Q: What does r2SCAN meta-GGA give for the LuAuIn (10-10) surface (space group #189) (13.3 Å thin film)?
A: The vacuum work function is 3.84 eV.

Task: estimate the r2SCAN+SOC result for a neutral vacant Ta site (Va_Ta) in Ta2NbWRu2 (space group #65) (supercell of 24 atoms).
Answer: DOS near E_F (about ±0.4 eV) 0.430 states/eV per atom

Q: What does HSE06 hybrid DFT give for the (110) surface of SrCaSn (space group F-43m) (13.6 Å film)?
A: The ionisation energy is 3.42 eV.

Task: estimate the r2SCAN meta-GGA result for Sc substituting for W in WTi2O6 (space group C222) (1 in 4).
Answer: energy of substitution -6.41 eV

Task: estimate the vdW-DF2 result for Ru-site Pb (Pb_Ru) in Ca2Ru2O7 (space group #141) (1 out of 8).
Answer: DOS near E_F (about ±0.4 eV) 0.711 states/eV per atom

As measured, undoped ZnS (2H, P63mc) has a band gap of 3.91 eV (2 K, gap at Gamma).
Q: What does HSE06 hybrid DFT give for V substituting for Zn in wurtzite ZnS (space group P63mc) (1 in 24) (remark: doubtful)?
A: The computed largest gap near E_F is 2.028 eV.

Task: estimate the r2SCAN+D3(BJ)-ATM result for P-site Se (Se_P) in ordered Ga1.5Al1.5N2P (space group #115) (1 out of 8).
Answer: energy of substitution 0.84 eV

Q: What does DFT (PBEsol) give for Mg-site Ru (Ru_Mg) in chalcopyrite magnesium silicon phosphide (1 out of 10)?
A: The net spin magnetisation per cell is 1.999 Bohr magnetons and the highest spin moment of any atom is 0.844 Bohr magnetons.

Task: estimate the DD-RSH-CAM result for Sn2SiN4 (space group Imma).
Answer: computed bandgap 2.39 eV

Q: What does HSE06 hybrid DFT give for Ca-site Sc (Sc_Ca) in Ca2Ni3GaSi4 (space group #115) (1 out of 8)?
A: The energy of substitution is -0.92 eV.

Task: estimate the WC result for a neutral native Bi interstitial (Bi_i) in Cs2SrMgBi2 (space group #115) (supercell of 24 atoms).
Answer: net spin magnetisation per cell 1 Bohr magnetons and highest spin moment of any atom 0.268 Bohr magnetons

Task: estimate the HSE06 hybrid DFT result for stannite Cu2HgSiTe4 (space group #121).
Answer: V/N 28.2 Å3/atom

Q: What does rVV10 give for a neutral vacant S site (Va_S) (site 2 of 4) in ordered Ga0.625Al0.375Se0.5S0.5 (space group #156) (supercell of 48 atoms)?
A: The computed largest gap near E_F is 0.513 eV and the computed energy gap between occupied and unoccupied states is 0.513 eV.

Task: estimate the DFT (PBEsol) result for Se-site P (P_Se) in MoCu3Se4 (space group #215) (1 out of 16).
Answer: energy of substitution -0.18 eV

Task: estimate the r2SCAN meta-GGA result for a neutral vacant Cs site (Va_Cs) in Cs2PbCl2At2 (space group #139) (35-site supercell, all Δμ = 0 relative to the elemental phases).
Answer: defect formation energy 4.40 eV

Task: estimate the r2SCAN-L result for Y substituting for Zr (6-fold site) in Zr3AlC2 MAX phase (space group P63/mmc) (1 in 18) (remark: doubtful: it includes the strain energy of another functional's geometry).
Answer: energy of substitution 1.31 eV